Simulation summary

Compound	Symmetry	System	Theory	Result
TaNb6Zn	Pm-3	-	DFT-LDA	electronic density of states near the Fermi level (within about 0.2 eV) 1.142 states/eV per atom
MgAgInGa	Cm	-	HSE06 hybrid DFT	electronic density of states near the Fermi level (within about 0.2 eV) 0.225 states/eV per atom; average Fermi velocity 11.62 10⁵ m/s
Si5C	P3m1	-	MS-PBEl	electronic density of states near the Fermi level (within about 0.2 eV) 0.033 states/eV per atom
HfMoS3Te	P3m1	pressurized to 1 GPa	LDA (VWN)	electronic density of states near the Fermi level (within about 0.2 eV) 0.623 states/eV per atom
CV2	P-3m1	-	HISS	electronic density of states near the Fermi level (within about 0.2 eV) 0.283 states/eV per atom
V5RhAl2	P-4m2	-	DFT (PBEsol)	electronic density of states near the Fermi level (within about 0.2 eV) 0.766 states/eV per atom; GH 96.89 GPa; Young's modulus (Voigt–Reuss–Hill average) 248.4 GPa; c11 335.3 GPa; c12 120.4 GPa; c13 103.5 GPa
Sc2RuIn	P4/mmm	at 1.5 GPa	HSE06 hybrid DFT	electronic density of states near the Fermi level (within about 0.2 eV) 0.224 states/eV per atom; average Fermi velocity 7.749 10⁵ m/s
La3YSb4	Cmmm	-	r2SCAN meta-GGA	electronic density of states near the Fermi level (within about 0.2 eV) 0.083 states/eV per atom
LaNi2In2B	P4/mmm	-	DFT (PBEsol)	electronic density of states near the Fermi level (within about 0.2 eV) 0.665 states/eV per atom; GH 58.18 GPa; Young's modulus (Voigt–Reuss–Hill average) 148.9 GPa; c11 207.7 GPa; c12 73.03 GPa; c13 75.35 GPa
TiTaSi2	Immm	-	AM05	electronic density of states near the Fermi level (within about 0.2 eV) 0.466 states/eV per atom; average Fermi velocity 5.697 10⁵ m/s
CdCo2P2	I4/mmm	-	r2SCAN meta-GGA	electronic density of states near the Fermi level (within about 0.2 eV) 0.609 states/eV per atom
fluorite-type AuIn2	-	+0.8% [111] uniaxial strain	DFT-LDA	electronic density of states near the Fermi level (within about 0.2 eV) 0.342 states/eV per atom; average Fermi velocity 11.59 10⁵ m/s
ZrHfAg	P4/nmm	constrained to the ZrTaAg lattice	HISS+SOC	electronic density of states near the Fermi level (within about 0.2 eV) 0.894 states/eV per atom
Nb3Fe	Fm-3m	constrained to the Nb3Ru lattice	r2SCAN meta-GGA	electronic density of states near the Fermi level (within about 0.2 eV) 0.844 states/eV per atom; average Fermi velocity 4.122 10⁵ m/s; spin polarization near EF -24.50 %; largest local spin magnetic moment μ_spin 2.489 Bohr magnetons
OsO2	P42/mnm	-	r2SCAN meta-GGA	electronic density of states near the Fermi level (within about 0.2 eV) 0.395 states/eV per atom; polarization-averaged intraband plasma energy 3.430 eV; bare in-plane plasma frequency ωp,ab 3.562 eV; intraband plasma energy for polarisation parallel to the c axis 3.150 eV; (ρλ)_avg over directions 16.86 10⁻¹⁶ Ω m²; basal-plane ρλ 15.66 10⁻¹⁶ Ω m²
HfTaNb	Imma	constrained to the HfTaW lattice	HISS+SOC	electronic density of states near the Fermi level (within about 0.2 eV) 1.342 states/eV per atom